Calculated properties

optB88-vdW//r²SCAN+rVV10 predicts that the reaction C6H9* + H2 → hexyne + H* at a full inhibitor layer of 3-hexyne (bound by hexyne → C6H9* + ½ H2; 3.4 per nm²) on Co(0001) (clean surface) (1.47 nm² cell) (remark: r2SCAN+rVV10 missed its lab check on layers' densities and losses) has a reaction energy (from the separated reactants to the adsorbed products) of -0.75 eV, a reaction energy (from the separated reactants to the separated products) of 0.96 eV, a reaction energy (from the separated reactants to the separated products, with the surface annealed) of 0.90 eV and a desorption energy of the gaseous product of 1.71 eV.

r²SCAN+rVV10 gives the reaction C3H9Si* + H2O → C3H10OSi + H* at a full inhibitor layer of (dimethylamino)trimethylsilane (bound by SiMe3(NMe2) + H* → SiC3H9* + C2H7N; 2.8 per nm²) on wz-CoO(0001) with 5.7 bridging OH nm⁻², as a model of the native oxide on cobalt (1.40 nm² cell) (remark: the saddle covers only part of the step) a Bader charge of the reacting Si atom at the transition state of 3.03 e and a Bader charge of the reacting H atom at the transition state of 0.62 e.

HSE06-D3(BJ)//r²SCAN+rVV10 gives tris(cyclopentadienyl)lanthanum adsorbed on a full inhibitor layer of butanethiol (bound by BuSH + OH* → C4H9S* + H2O; 3.3 per nm²) on a-HfO₂ with an OH site density of 6.7 sites/nm² (1.19 nm² cell) (remark: not checked against measurements; includes a rearrangement of the surface; one patch of a glass that a learned potential made) a molecular adsorption energy (negative if bound) of -1.20 eV.

rev-vdW-DF2//r²SCAN+rVV10 gives the reaction Ru(PhEt)(Et-chd·H)* + H2 → RuH(PhEt)(Et-chd·H)* + H* (with that H on an atom that held the fragment) on β-Si3N4(0001) with 6.0 OH and 6.0 NH per nm², carrying the product of O-H* + Ru(PhEt)(Et-chd) → O-Ru(PhEt)(Et-chd·H)* (1.50 nm² cell) (remark: not checked against measurements; a lower path may exist; the slab has a lower form) an activation barrier (from the adsorbed state) of 0.83 eV and a transition-state energy (relative to the separated reactants) of 0.74 eV.

r²SCAN+rVV10 gives the reaction Si(OH)(OtBu)3 → Si(OtBu)3* + OH* (Si(OH)(OtBu)3 = tris(tert-butoxy)(hydroxy)silane) at a full inhibitor layer of butanethiol (bound by BuSH → C4H9S* + ½ H2; 5.9 per nm²) on Mo(110) (clean surface) (1.54 nm² cell) (remark: not checked against measurements; a structure isn't fully relaxed; a surface atom is drawn up, over an unknown barrier; from a constrained structure, not a true saddle) a transition-state energy (relative to the separated reactants) of 8.91 eV, an activation barrier (from the adsorbed state) of 9.56 eV and a shift of the transition-state energy by the inhibitor (inhibited less uninhibited surface, each at its best site) of 10.81 eV.

transition-state theory on r²SCAN+rVV10 gives the reaction Mo(CO)6 → Mo(CO)5* + CO* at a full inhibitor layer of CF3COOH (bound by CF3COOH → C2O2F3* + ½ H2; 5.6 per nm²) on clean TiN(100) surface (1.78 nm² cell, gas at 10 Pa) (remark: not checked against measurements; a surface atom is drawn up, over an unknown barrier; from a constrained structure, not a true saddle; with estimated vibrations) a Arrhenius activation energy of the reaction from the adsorbed state (250 °C) of 4.56 eV, a log10 of the prefactor of the reaction from the adsorbed state in s⁻¹ (250 °C) of 10.6, a log10 of the rate constant of the reaction from the adsorbed state in s⁻¹ (250 °C) of -33.3 and a log10 of the reaction probability per collision (250 °C) of -47.4.

rev-vdW-DF2//r²SCAN+rVV10 predicts that the reaction O-H* + Hf(NMe2)4 → O-Hf(NMe2)3* + HNMe2 (Hf(NMe2)4 = tetrakis(dimethylamido)hafnium) at a full inhibitor layer of acetylacetone (enol) (bound by Hacac + OH* → C5H7O2* + H2O; 2.5 per nm²), less one molecule per cell, on amorphous-like RuO₂ layer on Ru(0001) with 3.8 surface OH per nm² (modelling Ru's native oxide) (1.57 nm² cell) (remark: not checked against measurements; its electronic state is in doubt; one patch of a glass that a learned potential made; other bonds change too) has a reaction energy (from the separated reactants to the adsorbed products) of -2.27 eV and a reaction energy (from the separated reactants to the separated products) of -2.83 eV.

r²SCAN+rVV10 predicts that H2O adsorbed on a full inhibitor layer of 1,3-dimethylimidazol-2-ylidene (bound by IMe → C5H7N2* + ½ H2; 3.8 per nm²) on Ru(0001) (clean surface) (1.57 nm² cell) has a shortest distance from the molecule's H to the surface's C of 2.31 Å and a net Bader charge of the adsorbed molecule of -0.05 e.